DFT results

With r²SCAN, we obtain for AuGeP$_3$Si (space group Cm, no. 8) a number of electrons in occupied 3p states per P atom of 3.7 and a mean energy of the filled phosphorus 3p states measured from the Fermi level of -4.93 eV.